DFT results

## layer of adsorbed SiH3 on Si-terminated hexagonal MoSi2(10-11), lateral cell area: 1.07 nm²
r2SCAN+rVV10//rev-vdW-DF2 results
remark: not checked against measurements
ΔE_f per adsorbate at 0.9 nm^-2 vs. SiH4(g) and H2(g), mean: -0.92 eV
ΔE_f per adsorbate at 2.8 nm^-2 vs. SiH4(g) and H2(g), mean: -0.78 eV
ΔE_f per adsorbate at 3.7 nm^-2 vs. SiH4(g) and H2(g), mean: -0.66 eV

## adlayer of Cp on Ni/Si-terminated NiSi(010) (axes b < a < c), lateral cell area: 1.16 nm²
RPBE//rev-vdW-DF2 results
remark: not checked against measurements; a forced packing, past saturation
ΔE_f per adsorbate at 4.3 nm^-2 vs. CH4(g) and H2(g), mean: 7.18 eV

## adlayer of Cp on Al/Ir-terminated IrAl(110), lateral cell area: 1.79 nm²
optB88-vdW//rev-vdW-DF2 results
remark: not checked against measurements; a forced packing, past saturation
ΔE_f per adsorbate at 4.5 nm^-2 vs. CH4(g) and H2(g), mean: 5.53 eV

## adlayer of Cp on Co/Si-terminated CoSi(100), lateral cell area: 1.56 nm²
optB88-vdW//rev-vdW-DF2 results
remark: not checked against measurements
ΔE_f per adsorbate at 0.6 nm^-2 vs. CH4(g) and H2(g), mean: 4.78 eV
ΔE_f per adsorbate at 1.3 nm^-2 vs. CH4(g) and H2(g), mean: 4.75 eV
ΔE_f per adsorbate at 1.9 nm^-2 vs. CH4(g) and H2(g), mean: 4.77 eV
ΔE_f per adsorbate at 2.6 nm^-2 vs. CH4(g) and H2(g), mean: 4.77 eV
ΔE_f per adsorbate at 3.8 nm^-2 vs. CH4(g) and H2(g), mean: 5.26 eV
ΔE_f per adsorbate at 4.5 nm^-2 vs. CH4(g) and H2(g), mean: 5.53 eV

## N(CH3)2 overlayer on ScSi(010) (mixed Sc/Si termination, c < a < b), lateral cell area: 1.16 nm²
rev-vdW-DF2 results
remark: not checked against measurements; the program warned about an electronic state
mean formation energy per adsorbate at 4.3 per nm², referenced to CH4(g), NH3(g) and H2(g): 0.77 eV
mean formation energy per adsorbate at 6.0 per nm², referenced to CH4(g), NH3(g) and H2(g): 1.15 eV

## CH3C/Al3Ti(110) adlayer system with Al termination, lateral cell area: 1.4 nm²
rev-vdW-DF2 results
remark: not checked against measurements; the surface itself rearranges; at best metastable in rev-vdW-DF2
ΔE_f per adsorbate at 8.6 nm^-2 vs. CH4(g) and H2(g), mean: 2.42 eV

## adlayer of CH3O on Si-terminated IrSi(011) (axes b < a < c), lateral cell area: 1.57 nm²
rev-vdW-DF2 results
remark: not checked against measurements; the surface itself rearranges
mean formation energy per adsorbate at 6.4 per nm², referenced to CH4(g), H2O(g) and H2(g): 0.03 eV
mean formation energy per adsorbate at 7.6 per nm², referenced to CH4(g), H2O(g) and H2(g): 0.22 eV
mean formation energy per adsorbate at 8.9 per nm², referenced to CH4(g), H2O(g) and H2(g): 0.37 eV
mean formation energy per adsorbate at 10.2 per nm², referenced to CH4(g), H2O(g) and H2(g): 0.52 eV

## an adlayer of atomic F on Al/Ni-terminated NiAl(110), 0.94 nm² cell
rev-vdW-DF2 results
remark: not checked against measurements; the surface itself rearranges; at best metastable in rev-vdW-DF2
adsorbate formation energy averaged over the layer, 12.8 nm⁻², with the chemical potential set by F2(g): -3.85 eV

## atomic I adlayer on Si-terminated HfSi(210) (b < c < a), lateral cell area: 1.07 nm²
rev-vdW-DF2 results
remark: not checked against measurements; at best metastable in rev-vdW-DF2
adsorbate formation energy averaged over the layer, 8.4 nm⁻², with the chemical potential set by I2(g): -1.23 eV

## Si-terminated C54-TiSi2(111) with an adlayer of CHC, lateral cell area: 1.36 nm²
r2SCAN+rVV10//rev-vdW-DF2 results
remark: not checked against measurements; the surface itself rearranges; a forced packing, past saturation
ΔE_f per adsorbate at 12.5 nm^-2 vs. CH4(g) and H2(g), mean: 4.12 eV

## Cp/Si-terminated CoSi2(111), lateral cell area: 1.49 nm²
RPBE//rev-vdW-DF2 results
remark: not checked against measurements
ΔE_f per adsorbate at 5.4 nm^-2 vs. CH4(g) and H2(g), mean: 7.84 eV

## Br adlayer on the Si-terminated Mo5Si3(110) surface, lateral cell area: 1.01 nm²
optB88-vdW//rev-vdW-DF2 results
remark: not checked against measurements
adsorbate formation energy averaged over the layer, 8.0 nm⁻², with the chemical potential set by Br2(g): -1.66 eV
adsorbate formation energy averaged over the layer, 9.0 nm⁻², with the chemical potential set by Br2(g): -1.50 eV